crystal, symmetry, system, theory, remark, result
Zr₃Co₄Ge₂Si₂, Immm, "neutral Co on the Ge site, 33 atoms per supercell", MS-B86bl, -, density of states within about 0.4 eV of the Fermi level 0.711 states/eV per atom
Hf₂TiNbSi₈, Pm, "neutral Si monovacancy (site 4 of 8), 24 atoms per supercell", PBEsol, -, density of states within about 0.4 eV of the Fermi level 0.302 states/eV per atom
ZrPd5Ag2, I4/mmm, "neutral Ag-on-Zr antisite, 32-atom cell", r2SCAN, -, density of states within about 0.4 eV of the Fermi level 0.421 states/eV per atom
Ru₄Rh₅, I4/mmm, "Pd substitutional on Rh (next to 8 Rh and 4 Ru), on 1 of 15 sublattice sites", rVV10, -, density of states within about 0.4 eV of the Fermi level 1.018 states/eV per atom
La₂Zn₂In, P4/mbm, -, PBEsol, -, density of states within about 0.4 eV of the Fermi level 0.811 states/eV per atom
Pt₂Cu, P1̄, "neutral Cu monovacancy (next to 2 Cu and 10 Pt), 36 atoms per supercell", r2SCAN, -, density of states within about 0.4 eV of the Fermi level 0.849 states/eV per atom
Ta3WO6, R3, "Nb substituting for Ta (site 3 of 3), 1 in 12", SCAN+rVV10, "doubtful: the cells may differ in a second way, such as a distortion that only some of them made, so their differences needn't come from the stated change", density of states within about 0.4 eV of the Fermi level 0.281 states/eV per atom
Y5AgIn4, P4/mmm, "Cd substituting for In (14-fold site), 1 in 16", r²SCAN+D3(BJ)-ATM, -, density of states within about 0.4 eV of the Fermi level 0.631 states/eV per atom
NbW₂MoS₈, Imm2, "neutral Mo on the W site, 24 atoms per supercell", GFN1-xTB (tight binding), -, density of states within about 0.4 eV of the Fermi level 0.381 states/eV per atom
Sr₂VNbO₆, C2/m, "La substitutional on Sr, on 1 of 6 sublattice sites", r2SCAN, -, density of states within about 0.4 eV of the Fermi level 0.190 states/eV per atom; spin polarisation near the Fermi level 91.57 %; net spin moment of the cell 7 μB; largest spin moment on one atom 1.793 μB
HfNb₂Mo₃N₆, P312, "W substitutional on Nb (site 2 of 2), on 1 of 6 sublattice sites", HSE06, -, density of states within about 0.4 eV of the Fermi level 0.323 states/eV per atom
MnSe, R-3m, "Sb substituting for Se (site 1 of 2), 1 in 12", r2SCAN, not the ground state, density of states within about 0.4 eV of the Fermi level 0.399 states/eV per atom; spin polarisation near the Fermi level 3.18 %; net spin moment of the cell 54.55 μB; largest spin moment on one atom 4.301 μB
ZrSnTeS₃, -, ultrathin sheet, PBEsol, -, density of states within about 0.4 eV of the Fermi level 0.181 states/eV per atom
Ba₂SrGe₆, Immm, -, r²SCAN+SOC, -, density of states within about 0.4 eV of the Fermi level 0.305 states/eV per atom
Ba₂SnSb₂, C2/m, -, r2SCAN, -, density of states within about 0.4 eV of the Fermi level 0.377 states/eV per atom
Ti₂Pt₃S₅Se₅, P3m1, "neutral S monovacancy (site 3 of 5), 45 atoms per supercell", GFN1-xTB (tight binding), -, density of states within about 0.4 eV of the Fermi level 0.931 states/eV per atom
TiMo₃S₆Te₂, P1, "neutral Te self-interstitial, 24 atoms per supercell", LDA, "doubtful: the cells may differ in a second way, such as a distortion that only some of them made, so their differences needn't come from the stated change", density of states within about 0.4 eV of the Fermi level 0.354 states/eV per atom
LaTa₂N₄, Cmcm, -, BEEF-vdW, -, density of states within about 0.4 eV of the Fermi level 0.177 states/eV per atom
L12 Fe₃Pt, -, "Zn substitutional on Pt, x_Zn = 11.1%", PBEsol, -, density of states within about 0.4 eV of the Fermi level 1.207 states/eV per atom; spin polarisation near the Fermi level -25.26 %; net spin moment of the cell 71.22 μB; largest spin moment on one atom 2.612 μB
RuAl₅, I4/mcm, "Pt substitutional on Ru, on 1 of 8 sublattice sites", rev-vdW-DF2, -, density of states within about 0.4 eV of the Fermi level 0.422 states/eV per atom
Co₂Al₅, P6₃/mmc, "Sn substitutional on Co (12-fold site), on 1 of 8 sublattice sites", LDA, -, density of states within about 0.4 eV of the Fermi level 0.380 states/eV per atom
FeCo₃Pt₄, I4/mmm, "Cu substitutional on Co (next to 4 Co and 8 Pt), on 1 of 12 sublattice sites", PBEsol, -, density of states within about 0.4 eV of the Fermi level 1.042 states/eV per atom; spin polarisation near the Fermi level -48.18 %; net spin moment of the cell 38.38 μB; largest spin moment on one atom 3.012 μB
PdF₅, C2/c, "neutral interstitial H, 36 atoms per supercell", rVV10, -, density of states within about 0.4 eV of the Fermi level 0.829 states/eV per atom
Ti₃Nb₃C₂, Pmm2, -, HSE06, -, density of states within about 0.4 eV of the Fermi level 0.463 states/eV per atom
PdNi₆, R3̄m, "Co substitutional on Ni (site 2 of 3), x_Co = 4.17%", r2SCAN, -, density of states within about 0.4 eV of the Fermi level 1.135 states/eV per atom; spin polarisation near the Fermi level -74.28 %; net spin moment of the cell 19.71 μB; largest spin moment on one atom 1.960 μB
WReSe₄, -, ultrathin sheet, LDA, -, density of states within about 0.4 eV of the Fermi level 0.389 states/eV per atom
W₂Ru₃Ir₃, P6̄m2, -, HSE06, -, density of states within about 0.4 eV of the Fermi level 0.334 states/eV per atom
Sr2IrPtSn4, Amm2, -, HSE06, -, density of states within about 0.4 eV of the Fermi level 0.317 states/eV per atom
AuCuSn₂, P3̄m1, "neutral Sn monovacancy (next to 6 Au), 36 atoms per supercell", PBEsol, -, density of states within about 0.4 eV of the Fermi level 0.368 states/eV per atom
InGa₂NAs₂, Imm2, "Si substitutional on Ga (next to 4 As), x_Si = 25%", AM05, -, density of states within about 0.4 eV of the Fermi level 0.192 states/eV per atom
Sc₂Pt₄AlSi₃, P4̄m2, "Sb substitutional on Si (8-fold site), on 1 of 12 sublattice sites", HSE06, -, density of states within about 0.4 eV of the Fermi level 0.369 states/eV per atom
CaV₃Sb₄, Fmmm, "W substitutional on vanadium (site 1 of 2), on 1 of 12 sublattice sites", mTASK, -, density of states within about 0.4 eV of the Fermi level 0.694 states/eV per atom